ωB97X-D3(BJ) run on gaseous GeMe3(OCH2CF3), name: trimethyl(2,2,2-trifluoroethoxy)germane finished: Hirshfeld atomic charge of Ge = 0.47 e, Hirshfeld charge on each CH3 ligand = -0.08 e, Hirshfeld charge on the 2,2,2-trifluoroethoxo ligand = -0.23 e
ωB97X-D3(BJ) run on gaseous GeH2(NMe3)⁺, doublet, cation of: dihydrido(trimethylamine)germanium finished: Hirshfeld atomic charge of Ge = 0.43 e, Hirshfeld charge per terminal H on the central Ge atom = -0.01 e, Hirshfeld charge on the trimethylamine ligand = 0.59 e, unpaired spin population on germanium from Hirshfeld analysis = 0.77, Hirshfeld spin population on each terminal H atom bonded to the central Ge = 0.07, Hirshfeld spin population on the trimethylamine ligand = 0.1
ωB97X-D3(BJ) run on gaseous Ge(vinyl)3⁺, singlet, cation of: trivinylgermanium finished: Hirshfeld atomic charge of Ge = 0.63 e, Hirshfeld charge on each vinyl ligand = 0.12 e
ωB97X-D3(BJ) run on gaseous GeF4(SMe2)⁺, doublet, in loosely held pieces, cation of: (dimethyl sulfide)tetrafluorogermanium finished: Hirshfeld atomic charge of Ge = 0.79 e, min. signed Hirshfeld charge on one F atom = -0.20 e, maximum Hirshfeld atomic charge q_max(F) = -0.18 e, unpaired spin population on germanium from Hirshfeld analysis = 0.00, minimum Hirshfeld atomic spin population ρ_s(F) = 0.00, maximum Hirshfeld atomic spin population for F = 0.01
ωB97X-D3(BJ) run on gaseous GeCl3(NMe2)⁺, doublet, cation of: trichloro(dimethylamino)germane finished: Hirshfeld atomic charge of Ge = 0.50 e, Hirshfeld charge q(Cl) per atom = -0.02 e, Hirshfeld group charge q(NMe₂) = 0.56 e, unpaired spin population on germanium from Hirshfeld analysis = 0.03, spin population (Hirshfeld) of each chlorine atom = 0.01, spin population (Hirshfeld) on N(CH3)2 = 0.95
ωB97X-D3(BJ) run on gaseous Ge(OEt)3⁻, singlet, anion of: triethoxogermanium finished: Hirshfeld atomic charge of Ge = 0.14 e, least positive Hirshfeld charge on one ethoxo ligand = -0.40 e, most positive Hirshfeld charge on one ethoxo ligand = -0.36 e
ωB97X-D3(BJ) run on gaseous Ge(OEt)4⁺, doublet, cation of: tetraethoxygermane finished: Hirshfeld atomic charge of Ge = 0.67 e, least positive Hirshfeld charge on one ethoxo ligand = -0.04 e, most positive Hirshfeld charge on one ethoxo ligand = 0.42 e, unpaired spin population on germanium from Hirshfeld analysis = 0.01, lowest Hirshfeld spin population on one ethoxo ligand = 0.02, highest Hirshfeld spin population on one ethoxo ligand = 0.96
ωB97X-D3(BJ) run on gaseous GeMe2Br2⁻, doublet, anion of: dibromodimethylgermane finished: Hirshfeld atomic charge of Ge = 0.18 e, Hirshfeld charge on each CH3 ligand = -0.18 e, Hirshfeld charge q(Br) per atom = -0.42 e, unpaired spin population on germanium from Hirshfeld analysis = 0.52, Hirshfeld spin population on each methyl ligand = 0.07, spin population (Hirshfeld) of each bromine atom = 0.17
ωB97X-D3(BJ) run on gaseous GeCl2(NH2)2, name: diaminodichlorogermane finished: Hirshfeld atomic charge of Ge = 0.48 e, Hirshfeld charge q(Cl) per atom = -0.17 e, Hirshfeld charge per amido ligand = -0.07 e
ωB97X-D3(BJ) run on gaseous GeCl3(dmae)⁻, doublet, rearranged, anion of: trichloro(2-dimethylaminoethoxy)germane finished: Hirshfeld atomic charge of Ge = 0.30 e, min. signed Hirshfeld charge on one Cl atom = -0.35 e, maximum Hirshfeld atomic charge q_max(Cl) = -0.29 e, unpaired spin population on germanium from Hirshfeld analysis = 0.43, minimum Hirshfeld atomic spin population ρ_s(Cl) = 0.09, maximum Hirshfeld atomic spin population for Cl = 0.19
ωB97X-D3(BJ) run on gaseous GeF3⁺, singlet, cation of: trifluorogermyl radical finished: Hirshfeld atomic charge of Ge = 1.19 e, Hirshfeld charge q(F) per atom = -0.06 e
ωB97X-D3(BJ) run on gaseous GeOI, name: iodooxogermanium finished: Hirshfeld atomic charge of Ge = 0.41 e, Hirshfeld atomic charge of O = -0.38 e, Hirshfeld atomic charge of I = -0.04 e, unpaired spin population on germanium from Hirshfeld analysis = 0.36, unpaired spin population on oxygen from Hirshfeld analysis = 0.34, unpaired spin population on iodine from Hirshfeld analysis = 0.30
ωB97X-D3(BJ) run on gaseous GeH2(OH)2⁻, doublet, anion of: dihydroxygermane (remark: the ion is at best metastable) finished: Hirshfeld atomic charge of Ge = 0.02 e, lowest Hirshfeld charge on a terminal H atom bonded to the central Ge = -0.14 e, highest Hirshfeld (stockholder) charge on a single-atom hydrogen ligand of the germanium center = -0.12 e, Hirshfeld charge per hydroxo ligand = -0.38 e, unpaired spin population on germanium from Hirshfeld analysis = 0.56, lowest net Hirshfeld spin on a single-atom hydrogen ligand of the germanium center = 0.01
ωB97X-D3(BJ) run on gaseous GeEt2Cl2⁺, doublet, cation of: dichlorodiethylgermane finished: Hirshfeld atomic charge of Ge = 0.50 e, least positive Hirshfeld charge on one ethyl ligand = 0.17 e, most positive Hirshfeld charge on one ethyl ligand = 0.39 e, Hirshfeld charge q(Cl) per atom = -0.03 e, unpaired spin population on germanium from Hirshfeld analysis = 0.16, lowest Hirshfeld spin population on one ethyl ligand = 0.12
ωB97X-D3(BJ) run on gaseous Ge(OMe)3, name: trimethoxogermanium finished: Hirshfeld atomic charge of Ge = 0.48 e, stockholder (Hirshfeld) charge per MeO ligand = -0.16 e, unpaired spin population on germanium from Hirshfeld analysis = 0.60, Hirshfeld spin population ρ_s of each OCH₃ ligand = 0.13
ωB97X-D3(BJ) run on gaseous GeH2(CO), name: carbonyldihydridogermanium finished: Hirshfeld atomic charge of Ge = 0.04 e, Hirshfeld charge q(H) per atom = -0.08 e, sum of Hirshfeld atomic charges over the CO ligand = 0.12 e